- HgNb6Sn [Pm-3]: MACE-MPA-0 (machine-learned potential) lowest optical phonon at the zone centre (negative if imaginary) 73.93 cm⁻¹
- BaNdO5V2 [P4/mmm]: PET-OMat-S (machine-learned potential) lowest optical phonon at the zone centre (negative if imaginary) 82.90 cm⁻¹
- C2NbSiTa2 [P-3m1]: MACE-MPA-0 (machine-learned potential) lowest optical phonon at the zone centre (negative if imaginary) 52.09 cm⁻¹
- Cu3Au-type MnNi3: DFT (PBEsol) lowest optical phonon at the zone centre (negative if imaginary) 221.3 cm⁻¹